Simulation summary

When an isolated neutral Rb–Bi atom pair (lowest state found, impact parameter b = 0, vs. E_cm) is calculated with scalar-relativistic Hartree-Fock (remark: not checked against measurements; lacks spin-orbit coupling, which matters here), the turning-point distance for a collision energy of 1 eV is 2.799 Å, the turning-point distance for a collision energy of 3 eV is 2.462 Å, the turning-point distance for a collision energy of 10 eV is 1.998 Å, the turning-point distance for a collision energy of 30 eV is 1.638 Å and the turning-point distance for a collision energy of 100 eV is 1.282 Å.

When an isolated pair of neutral Cu and Pb atoms (lowest electronic state found, head-on collision, by centre-of-mass energy) is calculated with scalar-relativistic LDA (remark: not checked against measurements; lacks spin-orbit coupling, which matters here), the turning-point distance for a collision energy of 1 eV is 1.845 Å, the turning-point distance for a collision energy of 3 eV is 1.764 Å, the turning-point distance for a collision energy of 10 eV is 1.603 Å, the turning-point distance for a collision energy of 30 eV is 1.396 Å, the turning-point distance for a collision energy of 100 eV is 1.143 Å and the turning-point distance for a collision energy of 300 eV is 0.908 Å.

We ran scalar-relativistic PBE0 on an isolated pair of neutral Ge and Ag atoms (lowest electronic state found, head-on collision, by centre-of-mass energy) (remark: not checked against measurements) and found that its turning-point distance for a collision energy of 1 eV is 1.885 Å, its turning-point distance for a collision energy of 3 eV is 1.777 Å, its turning-point distance for a collision energy of 10 eV is 1.585 Å, its turning-point distance for a collision energy of 30 eV is 1.363 Å, its turning-point distance for a collision energy of 100 eV is 1.110 Å and its turning-point distance for a collision energy of 300 eV is 0.878 Å.

We ran scalar-relativistic PBE0 on an isolated neutral Nb–Bi atom pair (lowest state found, impact parameter b = 0, vs. E_cm) (remark: not checked against measurements; lacks spin-orbit coupling, which matters here) and found that its turning-point distance for a collision energy of 1 eV is 2.099 Å, its turning-point distance for a collision energy of 3 eV is 2.009 Å, its turning-point distance for a collision energy of 10 eV is 1.816 Å, its turning-point distance for a collision energy of 30 eV is 1.577 Å and its turning-point distance for a collision energy of 100 eV is 1.273 Å.

When an isolated pair of neutral Co and Cs atoms (lowest electronic state found, head-on collision, by centre-of-mass energy) is calculated with scalar-relativistic ωB97M-V (remark: not checked against measurements), the turning-point distance for a collision energy of 1 eV is 2.092 Å, the turning-point distance for a collision energy of 3 eV is 1.868 Å, the turning-point distance for a collision energy of 10 eV is 1.598 Å, the turning-point distance for a collision energy of 30 eV is 1.353 Å, the turning-point distance for a collision energy of 100 eV is 1.089 Å and the turning-point distance for a collision energy of 300 eV is 0.865 Å.

We ran scalar-relativistic PBE0 on an isolated neutral Y–Pd atom pair (lowest state found, impact parameter b = 0, vs. E_cm) (remark: not checked against measurements) and found that its turning-point distance for a collision energy of 1 eV is 1.789 Å, its turning-point distance for a collision energy of 3 eV is 1.715 Å, its turning-point distance for a collision energy of 10 eV is 1.567 Å, its turning-point distance for a collision energy of 30 eV is 1.375 Å, its turning-point distance for a collision energy of 100 eV is 1.131 Å and its turning-point distance for a collision energy of 300 eV is 0.910 Å.

We ran scalar-relativistic ωB97M-V on an isolated neutral H–Pt atom pair (lowest state found, impact parameter b = 0, vs. E_cm) (remark: not checked against measurements; lacks spin-orbit coupling, which matters here) and found that its turning-point distance for a collision energy of 1 eV is 1.085 Å, its turning-point distance for a collision energy of 3 eV is 1.029 Å, its turning-point distance for a collision energy of 10 eV is 0.906 Å, its turning-point distance for a collision energy of 30 eV is 0.742 Å and its turning-point distance for a collision energy of 100 eV is 0.543 Å.

We ran scalar-relativistic CCSD(T) on an isolated neutral Ti–As atom pair (lowest state found, impact parameter b = 0, vs. E_cm) (remark: not checked against measurements; less sure, as one determinant describes the pair poorly) and found that its turning-point distance for a collision energy of 1 eV is 1.786 Å, its turning-point distance for a collision energy of 3 eV is 1.697 Å, its turning-point distance for a collision energy of 10 eV is 1.523 Å and its turning-point distance for a collision energy of 30 eV is 1.291 Å.

We ran scalar-relativistic MP2 on an isolated neutral Ti–Ge atom pair (lowest state found, impact parameter b = 0, vs. E_cm) (remark: not checked against measurements) and found that its turning-point distance for a collision energy of 3000 eV is 0.3691 Å.

We ran scalar-relativistic CCSD(T) on an isolated neutral H–Ba atom pair (lowest state found, impact parameter b = 0, vs. E_cm) (remark: not checked against measurements) and found that its turning-point distance for a collision energy of 1 eV is 1.492 Å, its turning-point distance for a collision energy of 3 eV is 1.355 Å, its turning-point distance for a collision energy of 10 eV is 1.109 Å, its turning-point distance for a collision energy of 30 eV is 0.852 Å, its turning-point distance for a collision energy of 100 eV is 0.586 Å and its turning-point distance for a collision energy of 300 eV is 0.3752 Å.

When an isolated neutral Ca–Sb atom pair (lowest state found, impact parameter b = 0, vs. E_cm) is calculated with scalar-relativistic ωB97M-V (remark: not checked against measurements), the turning-point distance for a collision energy of 1000 eV is 0.605 Å and the turning-point distance for a collision energy of 3000 eV is 0.4127 Å.

When an isolated neutral Kr–Rb atom pair (lowest state found, impact parameter b = 0, vs. E_cm) is calculated with scalar-relativistic CCSD(T) (remark: not checked against measurements), the turning-point distance for a collision energy of 1 eV is 2.655 Å, the turning-point distance for a collision energy of 3 eV is 2.320 Å, the turning-point distance for a collision energy of 10 eV is 1.941 Å, the turning-point distance for a collision energy of 30 eV is 1.580 Å, the turning-point distance for a collision energy of 100 eV is 1.189 Å and the turning-point distance for a collision energy of 300 eV is 0.886 Å.

When an isolated pair of neutral Li and Si atoms (lowest electronic state found, head-on collision, by centre-of-mass energy) is calculated with scalar-relativistic Hartree-Fock (remark: not checked against measurements), the turning-point distance for a collision energy of 1 eV is 1.691 Å, the turning-point distance for a collision energy of 3 eV is 1.524 Å, the turning-point distance for a collision energy of 10 eV is 1.188 Å, the turning-point distance for a collision energy of 30 eV is 0.848 Å, the turning-point distance for a collision energy of 100 eV is 0.585 Å and the turning-point distance for a collision energy of 300 eV is 0.3879 Å.

When an isolated neutral Fe–Pd atom pair (lowest state found, impact parameter b = 0, vs. E_cm) is calculated with scalar-relativistic CCSD(T) (remark: not checked against measurements; less sure, as one determinant describes the pair poorly), the turning-point distance for a collision energy of 1 eV is 1.768 Å, the turning-point distance for a collision energy of 3 eV is 1.676 Å, the turning-point distance for a collision energy of 10 eV is 1.506 Å and the turning-point distance for a collision energy of 30 eV is 1.287 Å.

We ran scalar-relativistic CCSD(T) on an isolated neutral Se–Te atom pair (lowest state found, impact parameter b = 0, vs. E_cm) (remark: not checked against measurements) and found that its turning-point distance for a collision energy of 1 eV is 1.895 Å, its turning-point distance for a collision energy of 3 eV is 1.826 Å, its turning-point distance for a collision energy of 10 eV is 1.672 Å, its turning-point distance for a collision energy of 30 eV is 1.460 Å, its turning-point distance for a collision energy of 100 eV is 1.172 Å and its turning-point distance for a collision energy of 300 eV is 0.919 Å.

We ran scalar-relativistic MP2 on an isolated neutral H–Zr atom pair (lowest state found, impact parameter b = 0, vs. E_cm) (remark: not checked against measurements) and found that its turning-point distance for a collision energy of 1000 eV is 0.1811 Å and its turning-point distance for a collision energy of 3000 eV is 0.0960 Å.